Calculated properties

When ScUO4 in P4/mmm is calculated with DFT-HSE06, the calculated smallest valence-to-conduction band separation at the same k-point is 2.22 eV.
When Mg(NO3)2 in Pa-3 is calculated with PBE0, the calculated smallest valence-to-conduction band separation at the same k-point is 6.82 eV, the crystallographic density Dx is 2.25 g/cm³ and the decomposition energy ΔEd (compound minus competing phases) is -187 meV per atom. In the lab, Mg(NO3)2 (Pa-3) shows a density of 2.3 g/cm³ (cubic, 298 K).
We ran DFT-r2SCAN on Rb2FeO4 in Pnma and found that its calculated smallest valence-to-conduction band separation at the same k-point is 1.94 eV.
When CsRbAu2I6 in I-4m2 is calculated with HSEsol, the calculated smallest valence-to-conduction band separation at the same k-point is 1.03 eV, the crystallographic density Dx is 5.66 g/cm³ and the decomposition energy ΔEd (compound minus competing phases) is 7 meV per atom.
When Rb2WF6 in P-3m1 is calculated with r²SCAN+U, the calculated smallest valence-to-conduction band separation at the same k-point is 2.28 eV.
When Pb3H2S3Br2 in Cm is calculated with DFT-HSE06, the calculated smallest valence-to-conduction band separation at the same k-point is 1.51 eV.
When Tl3BO3 in P6_3/m is calculated with DFT-HSE06, the calculated smallest valence-to-conduction band separation at the same k-point is 2.10 eV, the crystallographic density Dx is 7.69 g/cm³ and the decomposition energy ΔEd (compound minus competing phases) is -45 meV per atom.
We ran r²SCANh on NdCrOS in R-3m (remark: 4f levels left out) and found that its calculated smallest valence-to-conduction band separation at the same k-point is 1.33 eV.
We ran DFT-r2SCAN on PbCd4HfO8 in P2/m and found that its calculated smallest valence-to-conduction band separation at the same k-point is 1.09 eV.
We ran DFT-HSE06 on AgAuIn2Te4 in Pbam and found that its calculated smallest valence-to-conduction band separation at the same k-point is 1.03 eV.
When BiSeCl in Pnma is calculated with DFT-HSE06, the calculated smallest valence-to-conduction band separation at the same k-point is 2.42 eV.
We ran DFT-HSE06 on CuSi2P3 in Imm2 and found that its calculated smallest valence-to-conduction band separation at the same k-point is 0.29 eV and its crystallographic density Dx is 3.28 g/cm³.